{"formula": "Cs2LiGaH4F2", "sg": "C2/m", "case": "Sn dopant on a Ga site (Sn_Ga), 1/4 substitution", "xc": "DFT (PBEsol)", "lattice constant a [Å]": 10.77, "unit-cell edge length b [Å]": 6.047, "c-axis lattice parameter [Å]": 5.073, "average distance from the dopant site to its 4 nearest neighbors [Å]": 1.976, "change in cell volume per atom [%]": 4.284}
{"formula": "InGa2N3", "sg": "P6_3mc", "xc": "DFT (PBEsol)", "lattice constant a [Å]": 3.294, "c-axis lattice parameter [Å]": 16.22}